DFT results

| Compound | Symmetry | System | Theory | Result |
|---|---|---|---|---|
| SnSi5Ge6 | C2 | +3% uniaxial strain along [010], other dimensions held | PBEsol | average nearest-neighbor distance ⟨d_NN⟩ 2.443 Å; shortest Sn–X distance (X in the first shell) 2.612 Å; maximum distance from Sn to its first-shell neighbors 2.626 Å |
| Eu₂N₈Si₅ | Pmn2₁ | - | PBE+U | formation energy per atom -1.4 eV per atom |